DFT (r2SCAN) run on MgCdZnO3 [P21] finished: volume = 13 A^3/atom
MACE-MPA-0 (machine-learned potential) run on WMo7N8 [Cm] (remark: doubtful) finished: volume = 10 A^3/atom